First-principles data

rhombohedral Zr₂NbB₆ [R3̄m] was studied in DFT (PBEsol), where its DOS near E_F (about ±0.2 eV) equals 0.209 states/eV per atom. Within DFT-LDA, rhombohedral CaNiSi₂ [R3̄m] is found to have a DOS near E_F (about ±0.2 eV) of 0.294 states/eV per atom, an average Fermi velocity of 6.986 10⁵ m/s and an energy relative to the Cmcm phase of 27.75 meV/atom. orthorhombic HfZr₂CoNi₂Al₃ [Amm2] (-2% isotropic strain within the (001) plane) was studied in SOGGA, where its DOS near E_F (about ±0.2 eV) equals 0.657 states/eV per atom, its strain energy equals 8.863 meV/atom and its average in-plane normal stress (+ tensile, − compressive) equals -4.844 GPa. Fe5Al3 [Im-3m] (+2% biaxial strain in the (001) plane) was studied in r2SCAN meta-GGA, where its DOS near E_F (about ±0.2 eV) equals 0.718 states/eV per atom, its spin polarization P close to the Fermi level equals -44.33 % and its max. atomic spin moment m_s equals 2.719 μB. Within rev-vdW-DF2, trigonal SrLaPt₂P₂ [P3̄m1] is found to have a DOS near E_F (about ±0.2 eV) of 0.226 states/eV per atom. hexagonal ScHfN [P6̄m2] (under 2.5 GPa pressure) was studied in DFT (PBEsol), where its DOS near E_F (about ±0.2 eV) equals 0.368 states/eV per atom. rhombohedral BaMgAgGa [R3m] was studied in PBEsol+D3(BJ)+SOC, where its DOS near E_F (about ±0.2 eV) equals 0.657 states/eV per atom and its average Fermi velocity equals 3.537 10⁵ m/s. Within HSE12, orthorhombic ReFe [Pmma] (keeping the MnFe lattice) is found to have a DOS near E_F (about ±0.2 eV) of 0.475 states/eV per atom and an average Fermi velocity of 7.254 10⁵ m/s.